Calculated properties

Formula & Symmetry & System & Method & Result & experiment \\
\hline
Bi$_2$Cd & Pnnm, No. 58 & - & r²SCAN+rVV10 & formation enthalpy 0.1 eV/atom & - \\
TiTa3Si2 & Cmmm & - & r2SCAN & D$_{calc}$ 11.30 g/cm^3; signed distance to the hull of all other phases (positive above) -10 meV atom⁻¹; cohesive energy E$_c$ 6.97 eV/atom; density of states at the Fermi level 0.61 per eV per atom & - \\
BaP$_6$Pt$_4$ & C2/c, No. 15 & - & r2SCAN & net magnetization 0.0 μB per atom & - \\
MgRh$_2$Y$_2$ & P4/mbm, No. 127 & - & PBEsol & formation enthalpy -0.6 eV/atom & - \\
Bi$_{16}$Ge$_3$O$_{49}$Si$_9$ & P1, No. 1 & - & HSE06 & formation enthalpy -1.8 eV/atom & - \\
AlCuNi$_5$Pt$_{10}$Zn$_3$ & Pm, No. 6 & - & r2SCAN & largest atom-resolved magnetic moment 0.90 Bohr magnetons; volume magnetization μ$_{0M}$ 0.26 T; abs(P(E$_F$)) 41 %; energy change from FM to the most stable non-FM ordering 5 meV per magnetic atom & - \\
GdCuCd7Zn7Te8Se8 & Cm & - & r²SCAN+rVV10 & mean atomic volume 28 Å³/atom & - \\
ReSeTe & P$\bar{1}$, No. 2 & - & r²SCAN+rVV10 & mean atomic volume 23 Å³/atom & - \\
Pt$_3$Sn$_2$ & Cmcm, No. 63 & compare: mixture & LDA against the same mixture relaxed again & LDA decomposition energy (compound minus competing-phase mixture) 39 meV atom⁻¹ & - \\
BaMgO$_{10}$Si$_4$ & P4/ncc, No. 130 & - & HSE06 & computed band gap 6.2 eV & - \\
BS & P$\bar{3}$c1, No. 165 & - & HSE06 & computed band gap 3.3 eV & BS (rhombohedral (r-BS), R-3m): optical gap = 3.1 eV (powder, absorption onset at 400 nm, p-type, UV-vis absorption) \\
Li10Ca4CdSi5S20 & I222 & - & HSE06 & computed band gap 2.6 eV & - \\
Be8BCl3F16 & Pmm2 & - & r2SCAN & formation enthalpy -3.1 eV/atom & - \\
BaLaPd2 & P21/m & - & r2SCAN & formation enthalpy -0.7 eV/atom & - \\
(001)-oriented C54 Ge$_2$Ti surface & Fddd, No. 70 & - & PBEsol & γ$_{surf}$ 1.8 J/m^2 & - \\
Al$_2$C$_3$CaSi & P6$_3$mc, No. 186 & - & r2SCAN & elastic shear modulus 128 GPa; E-modulus 300 GPa & - \\
Bi$_2$ClKOS$_2$ & P4/nmm, No. 129 & - & r²SCAN+rVV10 & mean atomic volume 23 Å³/atom & - \\
KBiO3 & P6322 & - & r²SCAN+rVV10 & formation enthalpy -1.3 eV/atom & - \\
CdTaTiW$_3$ & P4/nmm, No. 129 & - & PBEsol & computed band gap 0.0 eV & - \\
MgO$_{12}$W$_6$ & R$\bar{3}$, No. 148 & - & r2SCAN & formation enthalpy -2.1 eV/atom & - \\
(211)-oriented BFe$_4$ surface & P$\bar{4}$2$_1$c, No. 114 & - & r2SCAN & γ$_{surf}$ 2.4 J/m^2 & - \\
As$_4$ClCu$_4$Hf$_8$NaSe$_2$Si$_8$Te$_2$ & P4/nmm, No. 129 & - & r²SCAN+rVV10 & elongation of the equilibrium crystal habit 1; surface area fraction of the dominant form on the equilibrium crystal shape 78 %; mean surface energy of the equilibrium morphology 0.56 J/m^2 & - \\
H$_2$KO$_4$V & P2$_1$, No. 4 & - & GW (G0W0 from r²SCAN) & computed band gap 6.6 eV & - \\
LaGa5Sn & P4/nmm & (001) surface & r2SCAN & work function 4.5 eV & - \\
Co$_2$SbSnTi$_2$ & P$\bar{4}$m2, No. 115 & - & r2SCAN & incompressibility 138 GPa & - \\
AlRhO3 & R3c & - & r2SCAN & incompressibility 247 GPa & - \\
Cd$_6$Cs$_2$Te$_7$ & P4$_2$nm, No. 102 & - & r²SCAN+rVV10 & formation enthalpy -0.6 eV/atom & - \\
Cu3HfTa3O11 & C2/c & - & r²SCAN+U & D$_{calc}$ 8.42 g/cm^3 & - \\
MgO$_6$Y$_2$Zr & P2$_1$/c, No. 14 & - & HSE06 & computed band gap 6.1 eV & - \\
SbSn$_4$Te$_2$ & R$\bar{3}$m, No. 166 & - & r2SCAN & D$_{calc}$ 6.09 g/cm^3; signed distance to the hull of all other phases (positive above) 28 meV atom⁻¹; cohesive energy E$_c$ 3.00 eV/atom; density of states at the Fermi level 0.27 per eV per atom & - \\
P$_2$S$_6$Zn$_2$ & C2/m, No. 12 & - & r²SCAN+rVV10 & formation enthalpy -0.5 eV/atom & - \\
(010)-oriented Na$_{12}$Nb$_4$O$_{17}$ surface & P1, No. 1 & - & r2SCAN & γ$_{surf}$ 0.8 J/m^2 & - \\